N_O in a-InGaZnO4, mean value over the sites | HSE06 (relaxed in HSE06) (remark: a learned potential made the glass; not checked against measurements, and a related check on crystals missed) | effective correlation energy U_eff: 0.15 eV